First-principles data

the reaction AlH* → Al* + H* on Al/Ir-terminated IrAl(110) was studied in r2SCAN+rVV10//rev-vdW-DF2 (remark: the same calculation in rev-vdW-DF2 missed its lab check; an earlier saddle may be higher; only an estimate, as no saddle converged), where its forward barrier E_a,fwd, referenced to the adsorbed reactant equals 0.36 eV. Within HSE06 hybrid DFT, beryllium substituting for aluminum in monoclinic ordered Sc0.125Al0.875N (space group Cm) (ordered alloy, Wyckoff position 2a, coordinated by 4 N at an average distance of 1.91 Å) (remark: the carriers may be the host's own; a charge may not be stable; not checked against measurements) is found to have a highest stable charge q of 1 e. Within harmonic transition-state theory on rev-vdW-DF2, the bond scission of adsorbed CH2NH2 that gives CH2NH* and H* on rhodium (111) (remark: this method missed its lab check on barriers) is found to have a log10 of the forward rate coefficient in s⁻¹ at 200 °C of 1.1, a log10 of the forward rate coefficient in s⁻¹ at 300 °C of 3.2, a log10 of the forward rate coefficient in s⁻¹ at 400 °C of 4.6 and a log10 of the reverse reaction rate per site in s⁻¹ at unit coverages and 300 °C of 2.5. Within r2SCAN meta-GGA, monoclinic (P21/c) ZrO2 with La on 6.25% of the cation sites and Mo on 3.12% of the cation sites (stress-free, one quasi-random Zr29La2MoO64 cell) is found to have an orientationally averaged static dielectric constant, clamped cell of 22.5, a smallest principal component of the clamped static dielectric tensor of 18.2, an ε_2^S (static, ε_1^S ≤ ε_2^S ≤ ε_3^S, principal values) of 23.2 and a largest principal static ε_r at constant strain of 26.1. the reaction step from Al(CH3)2* and MoCl4* to Al(CH3)2Cl* and MoCl3* on the Mo(110) facet was studied in harmonic transition-state theory on optB88-vdW//rev-vdW-DF2 (remark: the same calculation in rev-vdW-DF2 missed its lab check on barriers; close to its periodic image, so may depend on the cell's size; only an estimate, as no saddle converged), where its log10 of the site-normalized forward rate constant in s⁻¹ at unit coverages, 200 °C equals 5.4, its log10 of the site-normalized forward rate constant in s⁻¹ at unit coverages, 300 °C equals 6.7, its log10 of the site-normalized forward rate constant in s⁻¹ at unit coverages, 400 °C equals 7.5 and its log10 of the reverse reaction rate per site in s⁻¹ at unit coverages and 300 °C equals 13.1. rhombohedral Mg17Ba2 (space group R-3m) (r2SCAN-optimized geometry) was studied in HSE06 + Boltzmann transport with a constant mean free path (remark: not checked against measurements), where its transverse orbital magnetoresistance Δρ/ρ at Bλ = 100 T nm (averaged over three axes) equals 11 %, its transverse orbital magnetoresistance Δρ/ρ at Bλ = 1000 T nm (averaged over three axes) equals 220 %, its longitudinal orbital MR (three-axis average, field × mean free path = 100 T nm) equals 6.1 % and its longitudinal orbital MR (three-axis average, field × mean free path = 1000 T nm) equals 65 %. Within transition-state theory on optB88-vdW//r2SCAN+rVV10, tricarbonyl(trimethylenemethane)ruthenium adsorbed on a full inhibitor layer of acetylacetone (enol) (bound by Hacac → C5H7O2* + ½ H2; 2.5 per nm²), less one molecule per cell, on bare Ru(0001) (1.57 nm² cell, gas at 10 Pa) (remark: not checked against measurements; it binds more strongly between the inhibitors; with estimated vibrations) is found to have a lg θ_eq for molecular adsorption at 250 °C, with no reactions considered of -6.3. Within r2SCAN meta-GGA, tungsten interstitial migration in diamond cubic elemental silicon (space group Fd-3m) (path: the lowest for long-range travel, charge 0) (remark: a change of spin could lower the barrier) is found to have a diffusion energy barrier of 2.29 eV.